Simulation summary

At the LAK on r²SCAN geometries level, an O atom (bonded to 1 In, 1 Ga and 2 Zn; 3.72 Å from the defect) at interstitial H (charge -1; as H on metal; nearest metals Ga at 1.6 Å, Ga at 2.6 Å, In at 2.7 Å, Zn at 2.9 Å and Ga at 3.0 Å) in amorphous-phase InGaZnO4 (remark: such values missed their lab check; a learned potential made the glass; usually not the lowest form at this charge) shows a quadrupole coupling C_Q of ¹⁷O of 1.20 MHz.